compound & symmetry & functional & result & measured \\
\hline
C$_{32}$MgSi$_{31}$V$_{64}$ & #187 & GGA-PBEsol & mass density 5.33 g/cm3; energy relative to the most stable decomposition products 22 meV/atom; density of states at the Fermi level 0.59 per eV per atom & - \\
V2Re & P-3m1 & r²SCAN & mass density 11.73 g/cm3; energy relative to the most stable decomposition products 19 meV/atom; energy of cohesion 6.00 eV atom⁻¹; density of states at the Fermi level 0.54 per eV per atom & - \\
cadmium tin selenide Cd$_{15}$SnSe$_{16}$ & #229 & B3LYP & mass density 6.50 g/cm3; energy relative to the most stable decomposition products 223 meV/atom & - \\
BeCu$_2$GeS$_4$ & #121 & r²SCAN & mass density 4.07 g/cm3; energy relative to the most stable decomposition products 26 meV/atom; energy of cohesion 3.99 eV atom⁻¹ & - \\
nickel tantalum oxide NiTaO$_4$ & #13 & r²SCAN & mass density 8.17 g/cm3; energy relative to the most stable decomposition products 65 meV/atom; energy of cohesion 6.18 eV atom⁻¹ & - \\
lutetium indium oxide LuInO$_3$ & #73 & r²SCAN+rVV10 & mass density 8.36 g/cm3; energy relative to the most stable decomposition products 30 meV/atom; energy of cohesion 6.04 eV atom⁻¹ & LuInO3 (P63cm): density 8.3 g/cm³ \\
Ru-Ir compound Ru$_2$Ir & #63 & r²SCAN+rVV10 & mass density 16.04 g/cm3; energy relative to the most stable decomposition products -2 meV/atom; energy of cohesion 7.05 eV atom⁻¹; density of states at the Fermi level 0.77 per eV per atom & - \\
strontium nickel germanide SrNi$_2$Ge$_2$ & #139 & r²SCAN & mass density 6.52 g/cm3; energy relative to the most stable decomposition products -16 meV/atom; energy of cohesion 4.29 eV atom⁻¹; density of states at the Fermi level 0.59 per eV per atom & - \\
LiSc15C8 & P3m1 & r²SCAN & mass density 2.98 g/cm3; energy relative to the most stable decomposition products 77 meV/atom; energy of cohesion 5.61 eV atom⁻¹; density of states at the Fermi level 0.26 per eV per atom & - \\
InAsO3 & Pnma & r²SCAN & mass density 6.30 g/cm3; energy relative to the most stable decomposition products 42 meV/atom; energy of cohesion 4.25 eV atom⁻¹ & - \\
titanium tungsten sulfide Ti$_{15}$WS$_{32}$ & #166 & r²SCANh & mass density 3.39 g/cm3 & - \\
La-Ni-Ag compound La$_{11}$Ni$_4$Ag$_9$ & #65 & r²SCAN+rVV10 & mass density 7.74 g/cm3; energy relative to the most stable decomposition products 6 meV/atom; energy of cohesion 4.21 eV atom⁻¹; density of states at the Fermi level 0.82 per eV per atom & - \\
potassium gold sulfide KAuS & #63 & r²SCAN+rVV10 & mass density 5.65 g/cm3; energy relative to the most stable decomposition products -22 meV/atom; energy of cohesion 3.45 eV atom⁻¹ & - \\
CrO$_6$PtSb & #102 & r²SCAN+U & mass density 7.91 g/cm3; energy relative to the most stable decomposition products 0 meV/atom & - \\
Ta-Pt-Zn compound TaPt$_6$Zn & #123 & r²SCAN & mass density 19.36 g/cm3; energy relative to the most stable decomposition products -39 meV/atom; energy of cohesion 6.08 eV atom⁻¹; density of states at the Fermi level 0.49 per eV per atom & - \\
iridium diboride (IrB$_2$) & #59 & GGA-PBEsol & mass density 12.59 g/cm3; energy relative to the most stable decomposition products 48 meV/atom; density of states at the Fermi level 0.27 per eV per atom & - \\
barium calcium titanium oxide BaCa$_3$Ti$_4$O$_{12}$ & #123 & r²SCAN+U & mass density 4.51 g/cm3; energy relative to the most stable decomposition products 57 meV/atom & - \\
Zr3Fe8Al & R3m & r²SCAN & mass density 7.23 g/cm3; energy relative to the most stable decomposition products 13 meV/atom; energy of cohesion 5.03 eV atom⁻¹; density of states at the Fermi level 0.47 per eV per atom & - \\
Ho-Ni-Cu compound HoNiCu$_4$ & #187 & r²SCAN & mass density 9.43 g/cm3; energy relative to the most stable decomposition products -6 meV/atom; density of states at the Fermi level 0.50 per eV per atom & - \\
iron rhodium germanide Fe$_3$Rh$_3$Ge$_2$ & #47 & r²SCAN & mass density 9.73 g/cm3; energy relative to the most stable decomposition products 105 meV/atom; energy of cohesion 5.02 eV atom⁻¹; density of states at the Fermi level 0.43 per eV per atom & - \\
B8O & Cm & r²SCAN+rVV10 & mass density 2.57 g/cm3; energy relative to the most stable decomposition products 20 meV/atom; energy of cohesion 6.49 eV atom⁻¹ & - \\
scandium indium selenide Sc$_2$InSe & #194 & r²SCAN & mass density 5.23 g/cm3; energy relative to the most stable decomposition products 62 meV/atom; energy of cohesion 4.38 eV atom⁻¹; density of states at the Fermi level 0.61 per eV per atom & - \\
PoSiZr & #129 & r²SCAN & mass density 7.33 g/cm3; energy relative to the most stable decomposition products 1 meV/atom; energy of cohesion 4.89 eV atom⁻¹; density of states at the Fermi level 0.26 per eV per atom & - \\
manganese palladium phosphide MnPd$_7$P$_2$ & #139 & r²SCAN & mass density 9.50 g/cm3; energy relative to the most stable decomposition products 16 meV/atom; energy of cohesion 4.38 eV atom⁻¹; density of states at the Fermi level 0.41 per eV per atom & - \\
FeCoGa2 & P4/mmm & OFR2 & mass density 9.17 g/cm3; density of states at the Fermi level 0.72 per eV per atom & - \\
YV3O9 & C2/c & r²SCAN & mass density 2.69 g/cm3; energy relative to the most stable decomposition products 33 meV/atom; energy of cohesion 6.18 eV atom⁻¹ & - \\
T1-pentamolybdenum trisilicide & - & GGA-PBEsol & mass density 8.34 g/cm3; density of states at the Fermi level 0.53 per eV per atom & density 8.24 g/cm³ (tetragonal) \\
ScHf3S6 & C2/m & r²SCAN+rVV10 & mass density 6.45 g/cm3; energy relative to the most stable decomposition products 1 meV/atom; energy of cohesion 6.18 eV atom⁻¹; density of states at the Fermi level 0.42 per eV per atom & - \\
bismuth vanadium oxide Bi$_{25}$VO$_{40}$ & #5 & r²SCAN & mass density 9.00 g/cm3; energy relative to the most stable decomposition products 3 meV/atom; energy of cohesion 4.02 eV atom⁻¹ & - \\
Cu2InAlSeS3 & P1 & r²SCAN & mass density 4.50 g/cm3; energy relative to the most stable decomposition products 26 meV/atom; energy of cohesion 3.90 eV atom⁻¹ & - \\
indium aluminum oxide In$_3$AlO$_6$ & #148 & r²SCAN+rVV10 & mass density 6.61 g/cm3; energy relative to the most stable decomposition products 24 meV/atom; energy of cohesion 5.11 eV atom⁻¹ & - \\
Sc-Zn-Al compound ScZn$_{11}$Al & #12 & r²SCAN & mass density 6.78 g/cm3; energy relative to the most stable decomposition products 10 meV/atom; energy of cohesion 1.97 eV atom⁻¹; density of states at the Fermi level 0.23 per eV per atom & - \\